Simulation summary

| compound | symmetry | system | experiment | method | result |
|---|---|---|---|---|---|
| MgZnO2 | Pmc21 | -2% uniaxial strain along [100] | - | GGA-PBEsol | lowest optical phonon frequency at Γ (imaginary shown as negative) 91.41 cm-1 |
| B1 sodium hydride | - | -1.2% [001] uniaxial strain | unstrained NaH (Fm-3m): refractive index = 1.47 (at 589 nm, 298 K) | GGA-PBEsol | lowest optical phonon frequency at Γ (imaginary shown as negative) 514.6 cm-1; orientationally averaged electronic relative permittivity ε<sub>r</sub>,∞ 3.246; orientationally averaged refractive index in the long-wavelength limit 1.802; n<sub>e</sub> − n<sub>o</sub> -0.009 |
| hexagonal molybdenum monophosphide | - | under 5 GPa pressure | - | GGA-PBEsol | lowest optical phonon frequency at Γ (imaginary shown as negative) 422.7 cm-1 |
| PdAu2Ag2Sb | P-4m2 | - | - | PET-MAD-S 1.6 (machine-learned potential) | lowest optical phonon frequency at Γ (imaginary shown as negative) 45.71 cm-1 |
| CoCuFe<sub>3</sub>Pd | Amm2 | - | - | EAM (force field) | lowest optical phonon frequency at Γ (imaginary shown as negative) 134.4 cm-1 |
| Al<sub>2</sub>HfMgO<sub>6</sub> | P4/mmm | - | - | r2SCAN+rVV10 | lowest optical phonon frequency at Γ (imaginary shown as negative) -219.4 cm-1 |
| Cl<sub>3</sub>Si | C2/m | +4.5% shear, axes [010] and [100] | - | rev-vdW-DF2 | lowest optical phonon frequency at Γ (imaginary shown as negative) 27.70 cm-1 |
| AgF<sub>3</sub>Rb | Pm-3m | ε = +1% along [111], all other strain components zero | - | SevenNet-0 (machine-learned potential) | lowest optical phonon frequency at Γ (imaginary shown as negative) 62.17 cm-1 |